DFT results

Compound  Space group  System  Theory  Remark  Result
rhombohedral GaAl₃O₆ (101̄1) surface  R3̄, no. 148  GaO termination above O  DFT-r2SCAN  -  height of occupied surface states above the valence-band maximum (VBM) 0.58 eV; unoccupied surface-state position below the conduction band edge 1.55 eV; isotropic surface stress f (tensile positive) 0.3 N/m
tetragonal FeV₂O₄ (110) surface  I4₁/a, no. 88  half a layer of Fe termination above V₂O₄  r2SCAN+U  -  height of occupied surface states above the valence-band maximum (VBM) 0.12 eV; isotropic surface stress f (tensile positive) 0.3 N/m
SrSeO3  Pnma  (011) surface, ending in O over Sr  DFT-r2SCAN  -  height of occupied surface states above the valence-band maximum (VBM) 0.21 eV; isotropic surface stress f (tensile positive) 0.8 N/m
cubic Ba₂CaSeO₆ (110) surface  Fm3̄m, no. 225  2 O termination above Ba₂CaSeO₂  DFT-r2SCAN  -  height of occupied surface states above the valence-band maximum (VBM) 0.91 eV; isotropic surface stress f (tensile positive) -0.4 N/m
Tm(NO3)3  P21/c  (201) surface, ending in 2 O (out of 5 O) over O (out of TmNO2), NO (out of N2O), N (out of N2O), Tm (out of TmNO2), 2 O (out of 5 O), O, 3 O (out of 5 O), NO2 (out of TmNO2), NO (out of N2O), N (out of N2O), TmNO (out of TmNO2), 3 O (out of 5 O) and O  r2SCAN+rVV10  4f levels left out  height of occupied surface states above the valence-band maximum (VBM) 0.79 eV; unoccupied surface-state position below the conduction band edge 0.43 eV; isotropic surface stress f (tensile positive) 0.2 N/m
orthorhombic potassium tetrafluorocuprate(II)  Cmce, no. 64  (100) surface plane, F termination above K  DFT-r2SCAN  -  height of occupied surface states above the valence-band maximum (VBM) 0.10 eV; isotropic surface stress f (tensile positive) 0.4 N/m
Sr4AlNbO8  P21/c  (102) surface, ending in O over Nb  DFT-r2SCAN  -  height of occupied surface states above the valence-band maximum (VBM) 0.31 eV; isotropic surface stress f (tensile positive) 0.9 N/m
C5H9CdClN2S3  P-1  (010) surface, ending in S over C, H, H and H  r2SCAN+rVV10  -  height of occupied surface states above the valence-band maximum (VBM) 0.67 eV; isotropic surface stress f (tensile positive) 0.1 N/m
Bi3ScS6  R-3  (14-50) surface, ending in 3 S over Bi2S  r2SCAN+rVV10  -  height of occupied surface states above the valence-band maximum (VBM) 0.21 eV; isotropic surface stress f (tensile positive) -0.2 N/m
Li2Ag4P6O18·2H2O  P-1  (101) surface, ending in H over half a plane of O, Li, AgH, O and O  DFT-r2SCAN  -  height of occupied surface states above the valence-band maximum (VBM) 0.15 eV; isotropic surface stress f (tensile positive) 0.0 N/m
C6H8ClCuN2  C2/c  (20-1) surface, ending in half a plane of H over NH, C, C, C, H, CuC, 2 H, HCl, CH, C, N, N, C, CH, HCl, 2 H, CuC, H, C, C, C, NH, 4 H and NH  r2SCAN+rVV10  -  height of occupied surface states above the valence-band maximum (VBM) 0.37 eV; isotropic surface stress f (tensile positive) 0.0 N/m
monoclinic rubidium chlorochromate (100) surface  P2₁/c, no. 14  O termination above Rb  DFT-r2SCAN  -  height of occupied surface states above the valence-band maximum (VBM) 0.29 eV; isotropic surface stress f (tensile positive) 0.0 N/m
orthorhombic Sm(SeO₃)Cl (001) surface  Pnma, no. 62  OCl termination above Se  DFT-r2SCAN  4f levels left out  height of occupied surface states above the valence-band maximum (VBM) 0.72 eV; isotropic surface stress f (tensile positive) 0.8 N/m
rhombohedral Cs₃(B₁₂H₁₂)Br (101̄1) surface  R3̄m, no. 166  half a layer of Cs₂Br termination above H  DFT-r2SCAN  -  height of occupied surface states above the valence-band maximum (VBM) 0.26 eV; unoccupied surface-state position below the conduction band edge 0.49 eV; isotropic surface stress f (tensile positive) -0.1 N/m
angelellite (Fe₄O₃(AsO₄)₂)  -  (11̄1) surface plane, O termination above FeO  r2SCAN+U  -  height of occupied surface states above the valence-band maximum (VBM) 0.13 eV; isotropic surface stress f (tensile positive) 0.2 N/m
monoclinic lanthanum monosilicate (102̄) surface  -  O termination above O and O  DFT-r2SCAN  -  height of occupied surface states above the valence-band maximum (VBM) 0.15 eV; isotropic surface stress f (tensile positive) 1.3 N/m